1. β-Si$_{3}$N$_{4}$ [P6$_{3}$/m], carbon-oxygen pair (C$_{\mathrm{Si}}$–O$_{\mathrm{i}}$): HSE06 (remark: C_Si–O_i(-4) can rearrange into a lower defect; some electrons of C_Si–O_i(-4) may be the host's own; C_Si–O_i(-4) may not be converged; some electrons of C_Si–O_i(-6) may be the host's own; C_Si–O_i(-6) may not be converged; C_Si–O_i can rearrange into a lower defect) E(4-/6-) - E$_{VBM}$ 5.76 eV, E$_{CBM}$ - E(4-/6-) 0.01 eV
2. 4H-SiC [P6$_{3}$mc], lithium substitutional on carbon, site at 0 0 0.19, multiplicity 2, Wyckoff letter a: DD-RSH-CAM (remark: further charges may be stable) E(0/1-) - E$_{VBM}$ 2.37 eV, E$_{CBM}$ - E(0/1-) 0.99 eV
3. Na3SmBr6 [R-3], Hf on Sm's site: HSE06 (remark: 4f levels left out) E(1+/0) - E$_{VBM}$ 3.92 eV, E$_{CBM}$ - E(1+/0) 1.67 eV, E(0/1-) - E$_{VBM}$ 5.45 eV, E$_{CBM}$ - E(0/1-) 0.13 eV
4. SnBeAsP [I2$_{1}$2$_{1}$2$_{1}$], antimony substitutional on tin: DD-RSH-CAM E(1+/0) - E$_{VBM}$ 1.11 eV, E$_{CBM}$ - E(1+/0) 0.29 eV, E(0/1-) - E$_{VBM}$ 1.38 eV, E$_{CBM}$ - E(0/1-) 0.02 eV
5. BaSi7N10 [Pc], Ba vacancy: r²SCAN with HSE06 band edges (remark: further charges may be stable) E(1-/2-) - E$_{VBM}$ 1.60 eV, E$_{CBM}$ - E(1-/2-) 3.68 eV
6. Bi$_{2}$GeO$_{5}$ [Cmc2$_{1}$], hydrogen interstitial defect: DD-RSH-CAM E(1+/1-) - E$_{VBM}$ 3.88 eV, E$_{CBM}$ - E(1+/1-) 1.01 eV
7. Au3NbTe4 [P-43m], W on Nb's site: DD-RSH-CAM E(1+/0) - E$_{VBM}$ 0.86 eV, E$_{CBM}$ - E(1+/0) 0.80 eV, E(0/1-) - E$_{VBM}$ 1.34 eV, E$_{CBM}$ - E(0/1-) 0.32 eV
8. Sn$_{2}$BeMgP$_{4}$ [I-4], missing tin atom, crystallographic site 2d, (x, y, z) = (0, 0.5, 0.75): HSE06 (remark: further charges may be stable) E(2+/0) - E$_{VBM}$ 0.25 eV, E$_{CBM}$ - E(2+/0) 1.62 eV
9. Th2S5 [Pbcn], N on S's site, site 8d at 0.1 0.4 0.15: HSE06 E(3+/1+) - E$_{VBM}$ 0.25 eV, E$_{CBM}$ - E(3+/1+) 2.49 eV, E(1+/0) - E$_{VBM}$ 0.26 eV, E$_{CBM}$ - E(1+/0) 2.47 eV, E(0/1-) - E$_{VBM}$ 0.74 eV, E$_{CBM}$ - E(0/1-) 2.00 eV
10. gamma-Ge$_{3}$N$_{4}$, missing nitrogen atom: DD-RSH-CAM E(3+/2+) - E$_{VBM}$ 1.10 eV, E$_{CBM}$ - E(3+/2+) 2.74 eV, E(2+/1+) - E$_{VBM}$ 1.23 eV, E$_{CBM}$ - E(2+/1+) 2.61 eV, E(1+/0) - E$_{VBM}$ 3.10 eV, E$_{CBM}$ - E(1+/0) 0.73 eV
11. Be$_{3}$ZnSe$_{4}$ [P-43m], zinc on the selenium site: HSE06 E(1-/2-) - E$_{VBM}$ 3.50 eV, E$_{CBM}$ - E(1-/2-) 0.06 eV
12. Al$_{2}$GaCu$_{3}$Se$_{6}$ [C2], terbium substitutional on copper, site at 0 0 0, multiplicity 2, Wyckoff letter a: HSE06 (remark: 4f levels left out) E(2+/0) - E$_{VBM}$ 1.42 eV, E$_{CBM}$ - E(2+/0) 0.49 eV
13. Ba$_{3}$P$_{2}$O$_{8}$ [R-3m], missing oxygen atom, Wyckoff site 18h, x = 0.15, y = 0.85, z = 0.57: HSE06 (remark: further charges may be stable) E(2+/0) - E$_{VBM}$ 3.12 eV, E$_{CBM}$ - E(2+/0) 3.88 eV
14. T-YTaO4 [I41/a], interstitial Ta: HSE06 (remark: further charges may be stable) E(5+/4+) - E$_{VBM}$ 2.85 eV, E$_{CBM}$ - E(5+/4+) 3.21 eV, E(4+/3+) - E$_{VBM}$ 3.07 eV, E$_{CBM}$ - E(4+/3+) 2.98 eV, E(3+/1+) - E$_{VBM}$ 3.88 eV, E$_{CBM}$ - E(3+/1+) 2.17 eV
15. ordered Hf$_{0.5}$Zr$_{0.5}$O$_{2}$ [Pc], fluorine substitutional on oxygen, modeled as an ordered alloy: r²SCAN E(1+/0) - E$_{VBM}$ 4.44 eV, E(0/1-) - E$_{VBM}$ 4.52 eV
16. Ti$_{2}$O$_{9}$P$_{2}$ [P-1], chlorine substitutional on oxygen, 2i Wyckoff site with reduced coordinates (0.13, 0.78, 0.98): r²SCAN with HSE06 band edges (remark: further charges may be stable) E(1+/0) - E$_{VBM}$ 3.54 eV, E$_{CBM}$ - E(1+/0) 1.25 eV